With SevenNet-0+D3(BJ) (machine-learned potential), we obtain for GeSi2N4 in Pm (-3% uniaxial strain along [100]) an E_strained − E_unstrained of 7.561 meV atom⁻¹ and a longitudinal stress in uniaxial tension (+) or compression (−) of -7.061 GPa.
Calculations on trigonal Ag2Al3 in P-3m1 (-3% axial strain in the [0001] direction) with PET-OMat-S (machine-learned potential) yield an E_strained − E_unstrained of 5.564 meV atom⁻¹ and a longitudinal stress in uniaxial tension (+) or compression (−) of -3.301 GPa.
With PBE+D3(BJ), we obtain for trigonal HfSnSSe3 in P3m1 (under biaxial strain of +1.5% in the (0001) plane) an E_strained − E_unstrained of 4.471 meV atom⁻¹ and a ⟨σ∥⟩ (tension positive) of 1.967 GPa.
With PET-OMat-S (machine-learned potential), we obtain for a two-dimensional structure of GeBiSbSe4 (under an in-plane biaxial strain of +2.4%) an E_strained − E_unstrained of 5.854 meV atom⁻¹ and an average in-plane stress σ2D (+ tensile, − compressive) of 1.865 N/m.
Calculations on monoclinic Ca5CdO6 in Cm (-0.75% axial strain in the [100] direction) with PET-OMAD-S (machine-learned potential) yield an E_strained − E_unstrained of 0.335 meV atom⁻¹ and a longitudinal stress in uniaxial tension (+) or compression (−) of -0.893 GPa.
Calculations on cubic LaAlO3 in Pm-3m (-0.8% axial strain in the [111] direction) with PET-OMat-S (machine-learned potential) yield an E_strained − E_unstrained of 0.785 meV atom⁻¹ and a longitudinal stress in uniaxial tension (+) or compression (−) of -2.869 GPa.
With PET-OMat-S (machine-learned potential), we obtain for trigonal Al4ZrC4 in P-3m1 (sheared by +1.5% between the [11-20] and [0001] axes) an E_strained − E_unstrained of 1.013 meV atom⁻¹ and a τ_shear of 1.806 GPa.
With PBE, we obtain for Si-III (under biaxial strain of +1.5% in the (001) plane) an E_strained − E_unstrained of 4.532 meV atom⁻¹ and a ⟨σ∥⟩ (tension positive) of 2.675 GPa.
Calculations on Ga7AlP8 in P3m1 (-3% biaxial strain in the (0001) plane) with PET-MAD-S 1.6+D3(BJ) (machine-learned potential) yield an E_strained − E_unstrained of 23.78 meV atom⁻¹ and a ⟨σ∥⟩ (tension positive) of -6.717 GPa.
Calculations on SiS2-type BeBr2 (+3% strain along [001], no Poisson relaxation) with PET-MAD-S 1.6+D3(BJ) (machine-learned potential) yield an E_strained − E_unstrained of 3.826 meV atom⁻¹ and a longitudinal stress in uniaxial tension (+) or compression (−) of 1.567 GPa.
With PET-OMat-S (machine-learned potential), we obtain for cubic CrS2 in Fd-3m (under biaxial strain of +1.5% in the (001) plane) an E_strained − E_unstrained of 1.429 meV atom⁻¹ and a ⟨σ∥⟩ (tension positive) of 0.658 GPa.
With MACE-MPA-0 (machine-learned potential), we obtain for a two-dimensional structure of Hf3TaS6Se2 (under an in-plane biaxial strain of +1.5%) an E_strained − E_unstrained of 4.684 meV atom⁻¹ and an average in-plane stress σ2D (+ tensile, − compressive) of 1.263 N/m.
With Tersoff (force field), we obtain for hexagonal ordered Si0.5Ge0.5 in P-6m2 (under biaxial strain of -1.5% in the (10-10) plane, other dimensions fixed) an E_strained − E_unstrained of 6.564 meV atom⁻¹ and a ⟨σ∥⟩ (tension positive) of -3.403 GPa.
Calculations on orthorhombic ordered Ge0.375Si0.625 in Amm2 (under biaxial strain of +1.5% in the (001) plane) with Tersoff (force field) yield an E_strained − E_unstrained of 4.269 meV atom⁻¹ and a ⟨σ∥⟩ (tension positive) of 2.155 GPa.
With SevenNet-l3i5 (machine-learned potential), we obtain for a two-dimensional structure of SnO (+1% uniaxial strain along the shortest lattice vector, other dimensions fixed) an E_strained − E_unstrained of 0.432 meV atom⁻¹ and an in-plane uniaxial stress (+ tensile, − compressive) of 0.364 N/m.
Calculations on hexagonal LuLaRu6Si4 in P6/mmm (under biaxial strain of -3% in the (0001) plane) with r2SCAN (remark: doubtful) yield an E_strained − E_unstrained of 29.68 meV atom⁻¹.
With Tersoff (force field), we obtain for zinc-blende ZnO (sheared by +3.6% between the [001] and [110] axes) an E_strained − E_unstrained of 2.702 meV atom⁻¹ and a τ_shear of 2.035 GPa.
With PBE, we obtain for a two-dimensional structure of P (under an in-plane biaxial strain of -0.8%) an E_strained − E_unstrained of 1.322 meV atom⁻¹ and an average in-plane stress σ2D (+ tensile, − compressive) of -0.677 N/m.
With CHGNet 0.3.0 (machine-learned potential), we obtain for orthorhombic ordered W0.75Mo0.25O3 in Pmmm (+1% axial strain in the [100] direction) an E_strained − E_unstrained of 2.190 meV atom⁻¹ and a longitudinal stress in uniaxial tension (+) or compression (−) of 5.032 GPa.
With PBE, we obtain for Ba2ZrTiO6 in P4/mmm (+1.6% uniaxial strain along [001], other dimensions held) an E_strained − E_unstrained of 2.871 meV atom⁻¹ and a longitudinal stress in uniaxial tension (+) or compression (−) of 4.138 GPa.
Calculations on orthorhombic HfSiO4 in Cmmm (sheared by +3% between the [010] and [100] axes) with SevenNet-l3i5 (machine-learned potential) yield an E_strained − E_unstrained of 1.981 meV atom⁻¹ and a τ_shear of 2.049 GPa.
With PET-MAD-S 1.6 (machine-learned potential), we obtain for tetragonal KLi2BN2 in I4/mmm (under biaxial strain of +0.5% in the (110) plane) an E_strained − E_unstrained of 0.249 meV atom⁻¹ and a ⟨σ∥⟩ (tension positive) of 0.716 GPa.
Calculations on trigonal ordered HgS0.5Se0.5 in P3m1 (under biaxial strain of +2.4% in the (0001) plane, other dimensions fixed) with r2SCAN yield an E_strained − E_unstrained of 10.95 meV atom⁻¹ and a ⟨σ∥⟩ (tension positive) of 2.585 GPa.
With SevenNet-l3i5 (machine-learned potential), we obtain for orthorhombic ScTaO4 in Cmc2_1 (under biaxial strain of +1.6% in the (100) plane, other dimensions fixed) an E_strained − E_unstrained of 5.344 meV atom⁻¹ and a ⟨σ∥⟩ (tension positive) of 3.872 GPa.